Formula & Symmetry & System & Method & Remark & Result \\
\hline
gaseous Mg(iPr)Cl⁻ & - & doublet, anion of: chloro(isopropyl)magnesium & ωB97X-D3(BJ) & - & zero point energy (ZPE) 2.515 eV \\
low-density non-crystalline InGaZnO$_4$ (mass density 5.53 g/cm³) & - & Zn atom (neighbours O at 2.02, 2.03 and 2.12 Å; H at 1.66 Å; nearest metal Zn at 2.80 Å; 1.54 Å from the defect) at an O vacancy holding one H (charge +1; as H on metal; the missing O was bonded to 1 In and 2 Zn; nearest metals Zn at 1.5 Å, Zn at 1.6 Å, In at 2.5 Å, Ga at 2.9 Å and Zn at 3.4 Å) & LAK on r2SCAN geometries & such values missed their lab check; a learned potential made the glass & ⁶⁷Zn quadrupolar coupling constant C_Q 19.7 MHz; electric field gradient asymmetry parameter 0.38 \\
free-standing α-Ga$_2$O$_3$(0001) thin film (corundum, R-3c, 8 cation layers) & - & indexed on a 5.0 × 5.0 × 13.4 Å cell, bare & one-shot HSE06 on r2SCAN+rVV10 orbitals and geometries & not checked against measurements; the k-mesh can miss a band edge & ionisation energy (mean of both faces) 7.94 eV; E$_{ea}$ averaged over the two sides 3.31 eV; calculated band gap (counting any surface states) 4.63 eV \\
one He atom on free-standing monolayer h-BN with a four-atom hole (one N and its three neighbours) whose 6 rim atoms each carry one H & - & - & transition-state theory on rev-vdW-DF2 on r2SCAN+rVV10 geometries & not checked against measurements; rough, by a factor of ten or more; no tunnelling & decadic logarithm of the sheet penetration rate (s⁻¹ per opening, from free gas at 1 bar, 25 °C) 2.0; decadic logarithm of the sheet penetration rate (s⁻¹ per opening, from free gas at 1 bar, 400 °C) 4.9 \\
La-doped wurtzite AlN (16.7% of cations replaced), dopants in full columns along [0001] & - & stress-free, Al40La8N48 cell, single domain & HSE06 & the same calculation in r2SCAN+rVV10 missed its lab check & piezoelectric coefficient d$_{33}$ 3.6 pm/V; piezoelectric coefficient d$_{31}$ -2.0 pm/V; piezoelectric coefficient d$_{15}$ -6.3 pm/V; piezoelectric strain coefficient d33,f of a laterally clamped film, along c 2.55 pm/V \\
bixbyite scandium oxide & - & substitutional Al on the Sc site ($\mathrm{Al_{Sc}}$), in its lowest form at each charge & r2SCAN & not checked against measurements & relaxation volume in charge state -1 with the Fermi level at the valence band maximum -5.5 Å3; relaxation volume of the defect with charge -1, electron chemical potential at the CBM -6.8 Å3 \\
tungsten (W) & #229 & in tension along [111], other stresses relaxed & r2SCAN & - & true stress at 1% tensile strain 3.94 GPa; true stress at 2.5% tensile strain 9.01 GPa; true stress at 5% tensile strain 15.9 GPa; true stress at 7.5% tensile strain 21.9 GPa; true stress at 10% tensile strain 25.9 GPa; true stress at 12.5% tensile strain 29.9 GPa \\
gallium arsenide (GaAs) & #216 & arsenic recoil atom, bonded to 4 Ga, 144-atom cell at 0 K, kicked along [0.32 -0.48 1], 26° from pointing at a bonded neighbour, on a line that passes 1.1 Å from the Ga atom 2.2 Å ahead, one trajectory after a recoil of 17.2 eV & r2SCAN molecular dynamics & - & potential energy relative to the perfect crystal at 6.42 fs 1.26 eV; potential energy relative to the perfect crystal at 8.17 fs 2.12 eV; potential energy relative to the perfect crystal at 11.87 fs 4.59 eV; potential energy relative to the perfect crystal at 18.4 fs 7.53 eV; potential energy relative to the perfect crystal at 26.78 fs 5.35 eV; potential energy relative to the perfect crystal at 39.86 fs 6.53 eV \\
HfZrO4 & P21 & H on O's site, an ordered alloy, on the 2a site with 2 Zr + 1 Hf + 1 O neighbours at a mean 2.21 Å & r2SCAN with HSE06 band edges & the carriers may be the host's own; a charge may not be stable; such peaks were too low in GaN; this method missed its lab check on levels & PL peak position for radiative hole capture by the 0 charge state 3.90 eV \\
Ca-Zr co-doped wurtzite AlN with 8.33% Ca and 8.33% Zr on the cation sites & - & (0001) film at +1% biaxial strain, one quasi-random Al40Ca4Zr4N48 cell & LDA & the same calculation in HSE06 missed its lab check & calculated band gap (counting any defect levels) 2.23 eV \\
bromellite (beryllium oxide) & - & substitutional B on the O site ($\mathrm{B_{O}}$) & HSE06 & - & ZPL energy for hole capture by the -1 charge state 5.38 eV; relaxation energy E$_{rel}$ (hole capture, initial charge -1) 1.73 eV; average phonon energy ⟨ħω⟩ for hole trapping at a defect of charge -1 87 meV; lower limit of the Huang-Rhys parameter for hole capture at q = -1 20.0; classical barrier for nonradiative hole capture in charge state -1 1.92 eV; PL peak position for radiative hole capture by the -1 charge state 3.65 eV \\
bare, unpassivated NiSi(010) (space group No. 62, Pnma setting, b shortest) & - & surface Ni atom (bonded to 4 Si, and to S of the adsorbate; 0.2 Å above the adsorbate-free surface's top heavy atom) beside intact adsorbed EtSH, coverage 0.89 per nm² & RPBE ΔSCF on r2SCAN+rVV10 geometries & its lab check passed, but had no case like this; the thin slab distorts; the surface is metastable, as it has a lower form; at best metastable, as a reacted form is lower & Ni 2p3/2 CLS relative to the substrate component -0.63 eV \\
hydrogenated amorphous silicon carbonitride (SiCN:H) with 39% H (modelled as Si36N22C28H54) & - & one CH4 molecule, at one cell's lowest site, centred 2.17 Å from the nearest atom of the undisturbed glass, closest contact H to H 2.11 Å, at rest & r2SCAN+rVV10 & the glass is a bond-switching model & atoms-in-molecules (AIM) net molecular charge -0.01 e; greatest distance between bonded atoms of the molecule 1.093 angstrom; max. glass-atom displacement 0.63 angstrom; glass strain energy 0.06 eV \\
antipolar o-HfO$_2$ (Pbca) with 12.5% of cation sites occupied by Sc and 12.5% by Ta & - & stress-free, one quasi-random Hf24Sc4Ta4O64 cell & r2SCAN+rVV10 & not checked against measurements & calculated band gap (counting any defect levels) 4.06 eV \\
wurtzite-type CoO(0001) surface with a bridging OH coverage of 5.7 nm⁻² (model of the native oxide of Co) & - & full inhibitor layer of aniline (bound by aniline + OH* → C6H6N* + H2O), 1.40 nm² cell, 3.6 molecules per nm² & HSE06-D3(BJ)//r2SCAN+rVV10 & r2SCAN+rVV10 missed its lab check on layers' densities and losses; the layer with a gap isn't in its best packing & ΔE$_r$ of re-attaching the weakest-held molecule -0.17 eV \\
the gas-phase dissociative ionization e⁻ + InF2(OH) → InF(OH)⁺ + F + 2 e⁻ & - & - & B2GP-PLYP-D3(BJ)//ωB97X-D3(BJ) & not checked against measurements & E$_{th}$ (thermochemical, 0 K) 12.76 eV \\
CoAl & Pm-3m & B trapped at a vacancy of Al, B next to 8 Co and 6 Al, including the vacancy's formation, B taken from B2H6 with release of H2, removed Al referred to the pure element & RPBE on rescaled r2SCAN geometries & not checked against measurements; run without spin, though r2SCAN would give the crystal moments & energy of solution ΔE$_{sol}$ (ZPE not included) 2.17 eV; solution energy E$_{sol}$ with r²SCAN ZPE 1.78 eV \\
4H-silicon carbide & - & defect pair of a vacancy on the C sublattice and substitutional P on the C site ($\mathrm{V_{C}}$–$\mathrm{P_{C}}$), 4H polytype, charge 0, spin 1/2, on the hexagonal site of C and the quasi-cubic site of C, about Cs symmetry, nucleus: Si with 4 C at 1.88 to 1.90 Å, 3.11 Å from the atom with the most spin, mean of 2 alike & PBEsol on HSE06 geometries & this charge is never the stable one; rough, as it's sensitive to the k-mesh; the isotropic part lacks core polarization & A$_{iso}$(²⁹Si) -8.64 MHz; axial spin-dipolar term b of the ²⁹Si A-tensor (A∥ = a$_{iso}$ + 2b) -2.33 MHz \\
m-HfO$_2$(-111), clean before modification, with 3.1 O nm⁻² converted to 2 Br each & - & reaction O(surface) + 2 HBr(g) → 2 Br(surface) + H2O(g), 1.31 nm² cell & rev-vdW-DF2//r2SCAN+rVV10 & not checked against measurements & mean differential reaction energy over the range from zero to this coverage -1.52 eV; mean energy of reaction for raising the coverage from 1.5 per nm² to this value -1.04 eV \\
magnesium oxide (MgO) & - & O self-interstitial ($\mathrm{O_{i}}$), in its lowest form at each charge & DD-r2SCAN & not checked against measurements & relaxation volume ΔV$_{rel}$ of the 0 charge state 13.3 Å3; formation energy sensitivity to equibiaxial tensile strain in the (001) plane for the defect with charge 0, ∂E$_{form}$/∂ε -211 meV/%; lowest slope of formation energy vs. tensile strain among defect orientations, uniaxial stress along [110], charge 0 -139 meV/%; maximum ∂E$_{form}$/∂ε over orientations, uniaxial tension along [110] with lateral relaxation, charge state 0 -59 meV/% \\
octafluorocyclobutane adsorbed on bare Si(100), with buckled dimers (p(2×2)) & - & coverage 0.85 per nm², reacted: split into C4F6 (unbound) and 2 × F (on Si), 2 C-F bonds opened & RPBE-D3//r2SCAN+rVV10 & the same calculation in r2SCAN+rVV10 missed its lab check; other products may be lower & reactive adsorption energy relative to the gas-phase molecule (negative = exothermic) -3.95 eV \\
ferroelectric lithium niobate & #161 & interstitial As atom ($\mathrm{As_{i}}$) & DD-RSH-CAM & a lower state may be missing; the guest may have taken a host atom's site; this method missed its lab check on levels & ZPL energy for hole capture by the +2 charge state 4.99 eV; relaxation energy E$_{rel}$ (hole capture, initial charge +2) 0.78 eV; average phonon energy ⟨ħω⟩ for hole trapping at a defect of charge +2 100 meV; lower limit of the Huang-Rhys parameter for hole capture at q = +2 7.8; classical barrier for nonradiative hole capture in charge state +2 5.67 eV; PL peak position for radiative hole capture by the +2 charge state 4.21 eV \\
the hcp Ru(0001) / D022 Al3Ta(112) junction & - & listed from the bottom up, matched at 13:3 surface cells, strained by up to 2%, each crystal's close-packed rows turned from the last one's by 21° & PBEsol + SOC + Landauer transport & the same calculation in r2SCAN missed its lab check on sharp joins of pure metals; an idealized interface; sensitive to the cell, as the crystal has few channels & ASR (area-specific resistance) 8.77 fΩ m²; average electron reflection coefficient, incident from the bottom Ru 95.6 %; R̄ for electrons incident from the upper Al$_3$Ta 30.9 %; Landauer conductance divided by cross-sectional area 0.07209 ×10¹⁵ S/m² \\
thermal atomic layer deposition of Ir on Ir(111) from IrH(PF$_3$)$_4$ and HCHO, with IrH(PF$_3$)$_4$ dosed first & - & doses: 10 Pa for 2 s then 100 Pa for 10 s, with 5 s purges & a mean-field microkinetic model on optB88-vdW//rev-vdW-DF2 (worse than guessing on published processes) & this model missed its lab check; no growth of Ir, with solid C favoured; that may be false, as this functional puts deposition too far uphill & net Ir deposition per ALD cycle at 100 °C 0.00 atoms/nm²; net Ir deposition per ALD cycle at 300 °C 0.00 atoms/nm²; net Ir deposition per ALD cycle at 400 °C 0.00 atoms/nm² \\